Calculated properties

Compound; Space group; Functional; Result; experiment
Ge2Hf2Nb; P4/mbm; r²SCAN; "crystallographic density D_x 11.00 g cm⁻³; E_compound − E_competing phases -5 meV/atom; cohesion energy 6.16 eV/atom; total DOS at the Fermi energy 0.36 per eV per atom"; -
TiVGaN; P-3m1; r²SCAN; "crystallographic density D_x 6.21 g cm⁻³; E_compound − E_competing phases 37 meV/atom; cohesion energy 5.34 eV/atom; total DOS at the Fermi energy 0.45 per eV per atom"; -
Ta7Cr6; R-3m; r²SCAN; "crystallographic density D_x 13.23 g cm⁻³; E_compound − E_competing phases 84 meV/atom; cohesion energy 5.82 eV/atom; total DOS at the Fermi energy 0.84 per eV per atom"; -
ordered CdGe0.5Si0.5As2; I-4; r²SCAN+rVV10; "crystallographic density D_x 5.34 g cm⁻³; E_compound − E_competing phases 0 meV/atom; cohesion energy 3.13 eV/atom"; -
O10Sr4Zr3; Fmm2; r²SCAN; "crystallographic density D_x 5.18 g cm⁻³; E_compound − E_competing phases 40 meV/atom; cohesion energy 6.56 eV/atom"; -
AlFe3Mn4; Fmmm; r²SCAN; "crystallographic density D_x 6.85 g cm⁻³; E_compound − E_competing phases 110 meV/atom; cohesion energy 3.80 eV/atom; total DOS at the Fermi energy 0.60 per eV per atom"; -
ordered GaSb0.75As0.25; P-43m; r²SCAN+rVV10; "crystallographic density D_x 5.55 g cm⁻³; E_compound − E_competing phases 24 meV/atom; cohesion energy 3.19 eV/atom"; -
Ga2La5Rh; Pbam; r²SCAN+rVV10; "crystallographic density D_x 6.70 g cm⁻³; E_compound − E_competing phases 14 meV/atom; cohesion energy 4.71 eV/atom; total DOS at the Fermi energy 0.87 per eV per atom"; -
HgSnSr; P6_3mc; r²SCAN+rVV10; "crystallographic density D_x 7.88 g cm⁻³; E_compound − E_competing phases -40 meV/atom; cohesion energy 2.70 eV/atom; total DOS at the Fermi energy 0.08 per eV per atom"; -
AsSSe; C2/m; r²SCAN+rVV10; "crystallographic density D_x 4.54 g cm⁻³; E_compound − E_competing phases 110 meV/atom; cohesion energy 2.98 eV/atom"; -
La3MoO6; R-3; r²SCAN+U; "crystallographic density D_x 6.12 g cm⁻³; E_compound − E_competing phases 45 meV/atom"; -
Hf2Pd3Zn; P-3m1; r²SCAN; "crystallographic density D_x 12.14 g cm⁻³; E_compound − E_competing phases 80 meV/atom; cohesion energy 5.07 eV/atom; total DOS at the Fermi energy 0.57 per eV per atom"; -
AgGaSTe; Cc; r²SCAN+rVV10; "crystallographic density D_x 5.53 g cm⁻³; E_compound − E_competing phases 27 meV/atom; cohesion energy 3.38 eV/atom"; -
Cs2CuNbTe4; Fddd; r²SCAN+rVV10; "crystallographic density D_x 5.00 g cm⁻³; E_compound − E_competing phases 5 meV/atom; cohesion energy 3.63 eV/atom"; -
GeSe2; I-42d; r²SCAN; "crystallographic density D_x 4.53 g cm⁻³; E_compound − E_competing phases 5 meV/atom; cohesion energy 3.29 eV/atom"; "GeSe2 (amorphous): density = 4.16 g/cm³ (293 K); GeSe2 (phase not stated): cohesive energy = 3.14 eV per atom (heats of formation)"
C2Hf3O; C2/m; r²SCAN+rVV10; "crystallographic density D_x 13.04 g cm⁻³; cohesion energy 8.11 eV/atom; total DOS at the Fermi energy 0.24 per eV per atom"; -